Q: What does PBEsol give for tetragonal Pd₄S(100) surface (P4̄2₁c) (7.7 Å film)?
A: The surface energy is 1.59 J/m².

Q: What does PBEsol give for orthorhombic Au₂S₃(010) surface (Fdd2) (7.1 Å film)?
A: The surface energy is 0.51 J/m².

Task: estimate the LDA result for rutile ZnF₂(001) surface (4.7 Å film).
Answer: surface energy 1.24 J/m²

Q: What does PBEsol give for the (010) surface of ZnCl2 (Pna21) (11.7 Å film)?
A: The surface energy is 0.27 J/m².